Computed values

r²SCAN predicts that Hf2NbC2 [C2/c, No. 15] has an elongation of the equilibrium morphology of 1.07, a degree of flatness of the equilibrium particle shape of 1.005, a fractional area of the dominant set of symmetry-equivalent faces on the Wulff polyhedron of 60 %, a weighted surface energy γ̄ (Wulff shape) of 2.12 J m-2, an E_f of a 5 nm nanoparticle of -0.530 eV/atom and a sphericity Ψ of the equilibrium particle shape of 0.84. r²SCAN gives CaSc2Ti2Rh5 [P4/mmm] a transport spin polarization (negative if minority spins dominate) of 0.00 %, a lowest intraband plasma frequency over all polarization directions of 3.16 eV, a highest Drude plasma frequency along any direction of 4.43 eV, an electron mean free path–resistivity product λρ_0 of 17.6 10⁻¹⁶ Ω m², a best-axis ρλ product of 12.1 10⁻¹⁶ Ω m² and a worst-axis ρλ product of 22.8 10⁻¹⁶ Ω m².